Computed values

Eu5NiPb3 [No. 193] by PBE+U -> volume 33.4 Å^3/atom
TlScF4 [No. 123], +3% uniaxial deformation along [001] by DFT (LDA) -> calculated E_g^dir 4.213 eV
Al3PAs2 [I-4m2], -2.25% uniaxial strain along [100] by DFT-r2SCAN -> low-frequency dielectric constant 9.9
AlPN2, two-dimensional structure, isotropic in-plane strain of +1.6% by DFT (LDA) (remark: doubtful) -> hole effective mass (harmonic mean over directions) 1.442 m₀
Pt2S2SeTe [No. 156] by DFT-PBE (remark: doubtful) -> density of electronic states g(E) within roughly 0.4 eV on either side of the Fermi level 0.621 states/eV per atom
indium phosphide (InP) [No. 194] by PET-OMat-S (machine-learned potential) -> bulk modulus 71 GPa [measured: InP (zincblende, F-43m): bulk modulus 72.3 GPa (300 K, derived from measured elastic stiffnesses)]
KCaZrBiO6 [No. 216] by AM05 -> lowest zone-center optical phonon frequency (negative if imaginary) -200.7 cm^-1
ZrHfMo4N6 [No. 164], -3% uniaxial deformation along [0001] by DFT-PBEsol -> a-axis lattice constant 2.921 Å, c 16.71 Å, mass per unit volume 9.919 g/cm^3, average nearest-neighbour interatomic distance 2.171 Å, shortest Hf–neighbor distance in the first coordination shell 2.219 Å, longest Hf–neighbour distance in the first coordination sphere 2.219 Å
FeCoO4, sheet, +4% biaxial strain in its plane by DFT-r2SCAN (remark: doubtful) -> vacuum work function 7.47 eV
CaSc2ZrO6 [No. 123] by SevenNet-0+D3(BJ) (machine-learned potential) -> lowest zone-center optical phonon frequency (negative if imaginary) -292.7 cm^-1
Hf8Si7Ge [No. 12] by PET-MAD-S 1.6 (machine-learned potential) (remark: doubtful: it relaxed to a cell whose proportions differ from the given one's by over 8%) -> formation energy from the elements -0.47 eV atom⁻¹
anatase-type zirconia [No. 141], +1% uniaxial deformation along [001] by DFT (LDA) -> average electronic part of the relative permittivity 4.472, direction-averaged n(0) 2.115, optical birefringence (extraordinary minus ordinary) -0.048 [measured: unstrained ZrO2 (phase not stated): refractive index 2.05 (at 525 nm, approximate, for 500-550 nm), size of the birefringence 0.07; unstrained ZrO2 (tetragonal, P42/nmc): electronic permittivity 4.9 (orientation average)]
LuF3 [P-3c1], +2.4% uniaxial strain along [0001] by MACE-MPA-0 (machine-learned potential) -> volume 11.1 Å^3/atom
Ag4VO4 [No. 82], (100) in-plane biaxial strain of +0.5% by DFT-PBEsol -> elastic strain energy 0.133 meV per atom, mean in-plane stress σ_∥ (positive = tensile) 0.458 GPa
MgZnTe2 [No. 156], (0001) in-plane biaxial strain of -1.6% by DFT-PBEsol (remark: without LO-TO splitting) -> maximum zone-center phonon frequency (no LO-TO splitting) 271 cm^-1
Ca2PbV2O8 [R3m] by PBE+U -> largest atomic spin magnetic moment 0.000 Bohr magnetons